sinoite (Si2N2O), F–Al complex (F_O–Al_Si), charge -1, spin 1/2, about C1 symmetry, nucleus: Si with 1 O at 1.63 Å and 3 N at 1.71 to 1.73 Å, 3.1 Å from the atom with the most spin by r2SCAN on HSE06 geometries (remark: this charge is never the stable one) → integrated spin magnetization in the atom's Voronoi volume 0.015 electrons